Calculated properties

According to r2SCAN+rVV10 with HSE06 band edges, C2/m Ga4GeO8(20-1) on P63/mmc MoSe2(0001) has a valence offset (film less substrate) of -4.29 eV and a conduction offset (film less substrate) of -1.44 eV.
At the r2SCAN+rVV10 with HSE06 band edges level, the BiF3 (010)/Na3OCl (100) interface shows a valence offset (film less substrate) of -2.70 eV.
According to r2SCAN+rVV10 with HSE06 band edges, the SrHBr (001)/AgIn5Se8 (001) interface has a valence offset (film less substrate) of -0.965 eV and a conduction offset (film less substrate) of 2.63 eV.
At the r2SCAN+rVV10 with HSE06 band edges level, Pnma Ca3AsN(001) on P42/mnm SnO2(110), fit 2 shows a valence offset (film less substrate) of 3.16 eV and a conduction offset (film less substrate) of 1.93 eV.
At the r2SCAN+rVV10 with HSE06 band edges level, the Bi12SiO20 (110)/NdPdBi (110) interface (remark: 4f levels left out) shows a valence offset (film less substrate) of -2.84 eV and a conduction offset (film less substrate) of 0.316 eV.
According to r2SCAN+rVV10 with HSE06 band edges, R-3m Sb2Te3(0001) on Fd-3m Si(110), fit 3 has a valence offset (film less substrate) of 0.524 eV and a conduction offset (film less substrate) of -0.380 eV.
At the r2SCAN+rVV10 with HSE06 band edges level, P21/c ZrO2(110) on P212121 BaSiO3(001) shows a valence offset (film less substrate) of 1.18 eV and a conduction offset (film less substrate) of -0.0824 eV.
At the r2SCAN+rVV10 with HSE06 band edges level, the LiC (101)/SnO2 (100) interface shows a valence offset (film less substrate) of 0.536 eV and a conduction offset (film less substrate) of 2.33 eV.
At the r2SCAN+rVV10 with HSE06 band edges level, the AgScO2 (01-12)/hexagonal CdSe (11-20) interface shows a valence offset (film less substrate) of -0.353 eV and a conduction offset (film less substrate) of 1.71 eV.
According to r2SCAN+rVV10 with HSE06 band edges, the Cr2O3 (01-12)/YScO3 (110) interface has a valence offset (film less substrate) of 0.640 eV and a conduction offset (film less substrate) of -1.12 eV.
According to r2SCAN+rVV10 with HSE06 band edges, Fm-3m CaO(100) on R-3c Al2O3(0001) has a valence offset (film less substrate) of 1.95 eV and a conduction offset (film less substrate) of -0.935 eV.
At the r2SCAN+rVV10 with HSE06 band edges level, I-42m Cu2HgSiTe4(001) on P42/ncm AuBr(001) shows a valence offset (film less substrate) of 1.42 eV and a conduction offset (film less substrate) of -0.388 eV.
According to r2SCAN+rVV10 with HSE06 band edges, the SiGe (110)/Si (100) interface, coincidence cell 4 has a valence offset (film less substrate) of 0.0458 eV and a conduction offset (film less substrate) of -0.0617 eV. Experiment gives the interface of Si with Si0.5Ge0.5 a valence band offset of 240 meV (Si0.5Ge0.5's edge is the higher, film, strained, on Si0.75Ge0.25 buffer, error 60 meV, in situ x-ray photoemission) and a conduction band offset of 60 meV (in size, film, 298 K, superlattice layers thicker than critical thickness, approximate, I-V transport).
At the r2SCAN+rVV10 with HSE06 band edges level, the TlBiS2 (0001)/GeSb2Te4 (0001) interface shows a valence offset (film less substrate) of 0.175 eV and a conduction offset (film less substrate) of 0.344 eV.
At the r2SCAN+rVV10 with HSE06 band edges level, the Sm2O2S (0001)/MoSe2 (0001) interface (remark: 4f levels left out) shows a valence offset (film less substrate) of -0.715 eV and a conduction offset (film less substrate) of 1.82 eV.
According to r2SCAN+rVV10 with HSE06 band edges, the La2O2S (0001)/Si (111) interface, coincidence cell 3 has a valence offset (film less substrate) of -2.13 eV and a conduction offset (film less substrate) of 0.838 eV.
According to r2SCAN+rVV10 with HSE06 band edges, the SrGa2Te4 (010)/MgBr2 (0001) interface has a valence offset (film less substrate) of 4.18 eV and a conduction offset (film less substrate) of -0.436 eV.
At the r2SCAN+rVV10 with HSE06 band edges level, the BaZrO3 (100)/MgO (100) interface shows a valence offset (film less substrate) of -0.262 eV and a conduction offset (film less substrate) of -2.28 eV.
According to r2SCAN+rVV10 with HSE06 band edges, the KLuS2 (0001)/MoSe2 (0001) interface has a valence offset (film less substrate) of 0.792 eV and a conduction offset (film less substrate) of 2.67 eV.
According to r2SCAN+rVV10 with HSE06 band edges, the RbLaS2 (10-14)/MgO (100) interface has a valence offset (film less substrate) of 1.09 eV and a conduction offset (film less substrate) of -2.17 eV.
According to r2SCAN+rVV10 with HSE06 band edges, the rhombohedral InSe (0001)/YVO4 (100) interface has a valence offset (film less substrate) of 2.99 eV and a conduction offset (film less substrate) of -0.335 eV.
At the r2SCAN+rVV10 with HSE06 band edges level, the SrHBr (001)/RuSb2 (101) interface shows a valence offset (film less substrate) of -2.37 eV and a conduction offset (film less substrate) of 1.88 eV.
According to r2SCAN+rVV10 with HSE06 band edges, P4/nmm LaSF(001) on Pm-3m BaSnO3(100) has a valence offset (film less substrate) of 0.811 eV and a conduction offset (film less substrate) of 0.580 eV.
At the r2SCAN+rVV10 with HSE06 band edges level, the RuSb2 (110)/AlSb (110) interface shows a valence offset (film less substrate) of -0.0827 eV and a conduction offset (film less substrate) of -1.12 eV.
According to r2SCAN+rVV10 with HSE06 band edges, the GaF3 (11-20)/MgF2 (101) interface has a valence offset (film less substrate) of -0.884 eV and a conduction offset (film less substrate) of -2.75 eV.
At the r2SCAN+rVV10 with HSE06 band edges level, the CdTe (100)/AgScO2 (01-12) interface shows a valence offset (film less substrate) of 1.48 eV and a conduction offset (film less substrate) of -0.749 eV.
According to r2SCAN+rVV10 with HSE06 band edges, R-3 CaSnO3(0001) on R-3c LaAlO3(0001) has a valence offset (film less substrate) of 0.162 eV and a conduction offset (film less substrate) of -0.278 eV.
According to r2SCAN+rVV10 with HSE06 band edges, the CaBr2 (010)/MgAl2C2 (10-11) interface has a valence offset (film less substrate) of -3.30 eV and a conduction offset (film less substrate) of 0.0575 eV.
At the r2SCAN+rVV10 with HSE06 band edges level, the MgCl2 (0001)/B6P (10-11) interface, coincidence cell 3 shows a valence offset (film less substrate) of -1.73 eV and a conduction offset (film less substrate) of 2.07 eV.
According to r2SCAN+rVV10 with HSE06 band edges, the Be2C (111)/InP (111)A interface, coincidence cell 2 has a valence offset (film less substrate) of 0.220 eV and a conduction offset (film less substrate) of 0.747 eV.
At the r2SCAN+rVV10 with HSE06 band edges level, the YCuS2 (100)/BaSnO3 (100) interface shows a valence offset (film less substrate) of 2.48 eV and a conduction offset (film less substrate) of 2.55 eV.
At the r2SCAN+rVV10 with HSE06 band edges level, the AuBr (001)/GaAs (100) interface, coincidence cell 2 shows a valence offset (film less substrate) of -1.58 eV and a conduction offset (film less substrate) of -0.381 eV.